Simulation summary

crystal  space group  functional  surface energy [J/m²]
tetragonal Na4CdO3 (103)  I-4m2  r²SCAN+rVV10  0.41
orthorhombic Fe2GaAl (110)  Pmmm  r2SCAN  1.73